First-principles data

We ran DFT-PBEsol on La2FePd3As4 (space group C222) (remark: not the ground state) and found that its average DOS within approximately ±0.4 eV of the Fermi level is 0.561 states/eV per atom, its spin polarization around the Fermi energy is -29.10 % and its highest spin moment of any atom is 2.077 μ_B. When Hf3MnRu2 (space group P4/mmm) is calculated with DFT-PBEsol, the average DOS within approximately ±0.4 eV of the Fermi level is 0.589 states/eV per atom, the spin polarization around the Fermi energy is -21.81 % and the highest spin moment of any atom is 0.402 μ_B. When WTiSiC3 (space group P3m1) is calculated with r²SCAN+SOC, the average DOS within approximately ±0.4 eV of the Fermi level is 0.345 states/eV per atom. When a neutral Pd vacancy defect (VPd) (site 1 of 3) in Sr2Pd4Zn3Al (space group P-4m2) (30 atoms per supercell) is calculated with MGGAC, the average DOS within approximately ±0.4 eV of the Fermi level is 0.391 states/eV per atom.